{"formula": "reactant-side complex (gas-phase ligand exchange, Hf(CH₃O)(CH₃)₃ + Al(CH₃)₃ → Hf(CH₃)₄ + Al(CH₃O)(CH₃)₂)", "case": "singlet state", "xc": "ωB97X-D3(BJ)", "Al-O distance (bond that the reaction forms) [Å]": 4.01, "Al-O Mayer bond order (bond that the reaction forms)": 0.00}
{"formula": "gas-phase reaction Al(CH₃)(OH)Cl + H₂O → Al(OH)₂Cl + CH₄", "xc": "ωB97X-D3(BJ)", "Al-O distance (new bond in the first product) [Å]": 1.68, "Al-O Mayer bond order (new bond in the first product)": 1.26, "Hirshfeld charge on the Al in the first product [e]": 0.67, "H-C distance (new bond in the second product) [Å]": 1.10, "H-C Mayer bond order (new bond in the second product)": 1.00}
{"formula": "an intermediate of the gas-phase ligand exchange Rh(acac)(cod) + AlCl3 → Rh(cod)Cl + Al(acac)Cl2", "case": "singlet, with both the old and the new bonds; acac: acetylacetonate, cod: 1,5-cyclooctadiene", "xc": "ωB97X-D3(BJ)", "Al-O distance (bond that the reaction forms) [Å]": 1.88, "Al-O Mayer bond order (bond that the reaction forms)": 1.17}
{"formula": "transition state of the gas-phase ligand exchange Ir(acac)(cod) + AlCl3 → Ir(cod)Cl + Al(acac)Cl2", "case": "singlet path, step 2 of 2; acac: acetylacetonate, cod: 1,5-cyclooctadiene", "xc": "ωB97X-D3(BJ)", "Al-O distance (bond that the reaction forms) [Å]": 1.86, "Al-O Mayer bond order (bond that the reaction forms)": 1.27}
{"formula": "product complex of the gas-phase ligand exchange Cu(P(CH3)3)(acac) + AlCl3 → Cu(P(CH3)3)Cl + Al(acac)Cl2", "case": "singlet; acac: acetylacetonate", "xc": "ωB97X-D3(BJ)", "Al-O distance (bond that the reaction forms) [Å]": 1.78, "Al-O Mayer bond order (bond that the reaction forms)": 1.64}
{"formula": "reactant complex of the gas-phase protolysis Al(CH3CH(CH3)O)(CH3)2 + PH3 → Al(CH3)2(PH2) + CH3CH(CH3)OH", "case": "singlet state", "xc": "ωB97X-D3(BJ)", "Al-O distance (bond that the reaction breaks) [Å]": 1.73, "Al-O Mayer bond order (bond that the reaction breaks)": 1.03, "H-P distance (bond that the reaction breaks) [Å]": 1.41, "H-P Mayer bond order (bond that the reaction breaks)": 0.97, "Al-P distance (bond that the reaction forms) [Å]": 2.58, "Al-P Mayer bond order (bond that the reaction forms)": 0.39}